Calculated properties

rhenium ditelluride [Pa-3] was studied in r2SCAN+rVV10, where its density of states within about 0.4 eV of the Fermi level equals 1.048 states/eV per atom and its energy relative to the trigonal prismatic (2H) structure equals 27.82 meV/atom.
C6Si3Ta2Ti [P3m1] (biaxial ε∥ = +3%, (11-20) plane) was studied in HSEsol (remark: doubtful: the average over energy may be far from the value at the Fermi level itself, and can even change the other way), where its density of states within about 0.4 eV of the Fermi level equals 0.245 states/eV per atom.